| compound | system | theory | remark | result |
|---|---|---|---|---|
| a-In-Ga-O (cation ratio In:Ga = 2:1) | O atom (bonded to 3 In and 1 Ga; 2.56 Å from the defect) at an O vacancy holding one H (charge -1; as H on metal; the missing O was bonded to 1 In and 2 Ga; nearest metals Ga at 1.7 Å, Ga at 1.9 Å, In at 1.9 Å, In at 3.2 Å and In at 3.3 Å) | DFT (r2SCAN) | such values missed their lab check; a learned potential made the glass; it may ionize in a larger cell; metals trap two of the electrons, and in HSE06 such forms are almost never as stable as charge +1 | quadrupole coupling C_Q of ¹⁷O 1.86 MHz; field-gradient asymmetry η 0.72 |
| a-In-Ga-O (cation ratio In:Ga = 1:2) | O atom (bonded to 1 In and 2 Ga; 3.30 Å from the defect) at an O vacancy (charge +2; the missing O was bonded to 1 In and 2 Ga; nearest metals Ga at 2.1 Å, Ga at 2.4 Å, Ga at 2.8 Å, In at 3.2 Å and Ga at 3.4 Å) | LAK on r2SCAN geometries | such values missed their lab check; a learned potential made the glass; includes a lasting rearrangement of the glass; the sign means little, as η is near 1 | quadrupole coupling C_Q of ¹⁷O 3.91 MHz |
| amorphous In-Ga-Zn-O (In:Ga:Zn = 2:3:1) | O atom (bonded to 3 Ga; 3.44 Å from the defect) at interstitial H (charge +1; as a hydroxyl; nearest metals Ga at 2.5 Å, In at 2.6 Å, Ga at 2.7 Å, In at 2.9 Å and Ga at 2.9 Å) | HSE06 on r2SCAN geometries | such values missed their lab check; a learned potential made the glass | quadrupole coupling C_Q of ¹⁷O 6.18 MHz |
| amorphous Ga-Zn oxide (Ga:Zn = 1:1) | O atom (bonded to 2 Ga and 1 Zn at 1.81 to 1.98 Å), defect-free, quenched sample 7 | HSE06 on r2SCAN geometries | such values missed their lab check; a learned potential made the glass | quadrupole coupling C_Q of ¹⁷O -4.74 MHz |
| amorphous In-Ga-Zn-O (In:Ga:Zn = 1:3:6) | O atom (bonded to 1 In, 1 Ga and 1 Zn; 2.71 Å from the defect) at an O vacancy holding two H (charge +2; as one H on metal and a hydroxyl; the missing O was bonded to 3 In and 1 Zn; nearest metals In at 2.2 Å, In at 2.4 Å, Zn at 2.5 Å, In at 3.1 Å and In at 3.2 Å) | LAK on r2SCAN geometries | such values missed their lab check; a learned potential made the glass | quadrupole coupling C_Q of ¹⁷O 3.10 MHz |
| amorphous In-Ga-Zn-O (In:Ga:Zn = 1:4:1) | O atom (bonded to 1 In and 2 Ga; 3.85 Å from the defect) at an O vacancy (charge +2; the missing O was bonded to 2 Ga and 1 Zn; nearest metals Ga at 2.3 Å, Zn at 2.4 Å, Ga at 2.6 Å, Ga at 3.5 Å and Ga at 3.6 Å) | HSE06 on r2SCAN geometries | such values missed their lab check; a learned potential made the glass | quadrupole coupling C_Q of ¹⁷O 6.29 MHz |